DFT results

| compound | space group | system | method | remark | result |
|---|---|---|---|---|---|
| Rb3ErV2O8 | P-3m1 | (11-20) plane strained biaxially by -1.2% | GGA-PBEsol | not the ground state | largest spin moment on one atom 2.876 μB; energy relative to the unstrained cell 1.553 meV/atom; mean in-plane stress, positive in tension -1.306 GPa |
| CsRbAg2SSe | Amm2 | - | r²SCAN | - | volume 37.1 Å³/atom |
| In5P2Bi2Sb | C2 | -0.75% biaxial strain in the (001) plane | GGA-PBEsol | - | theoretical band gap 0.00 eV |
| MnFe5Ga4 | P4/mmm | +3.38% shear deformation between [100] and [001] | HSE06 | - | magnetic moment 1.80 μB/atom |